Computed values

Task: estimate the WC result for Li2HPS4 [P1, No. 1] (remark: doubtful: it includes the strain energy of another functional's geometry).
Answer: formation energy -0.68 eV/atom

Q: What does optB88-vdW give for the (100) surface of BaPdGe3 [I4mm] (4.5 Å film)?
A: The density of states within about 0.2 eV of the Fermi level is 0.682 states/eV per atom.